Formula  Space group  Case  Functional  Remark  Result
K2Ag2Cd2Se3S  P1  -  DFT-PBEsol  -  formation energy per atom -0.62 eV atom⁻¹
GaBAs2  P3m1  -1.2% biaxial strain in the (0001) plane  SCAN  -  strain energy 3.676 meV atom⁻¹; average in-plane stress (tensile positive) -2.932 GPa
AgPt2Zr  I4/mmm  -  DFT (r2SCAN)  without LO-TO splitting  highest optical phonon frequency at Γ 197 1/cm
Sn2SeS3  R-3m  -  MACE-MPA-0 (machine-learned potential)  -  formation energy referenced to the Fd-3m phases of SnS2 and SnSe2 2.238 meV atom⁻¹
CsHgLiTe2  I-4m2  -  DFT-PBEsol  doubtful  average ε∞ 7.950; directionally averaged long-wavelength refractive index 2.820
BaLa  Cmmm  -  DFT-PBEsol  -  softest optical mode frequency at q = 0 (negative if unstable) -34.07 1/cm
CdMgSeTe  R3m  under an applied pressure of 3 GPa  DFT-PBEsol  -  theoretical energy gap 1.04 eV
CaGeO7SiZr  P1  -  DFT (r2SCAN)  -  formation energy per atom -3.01 eV atom⁻¹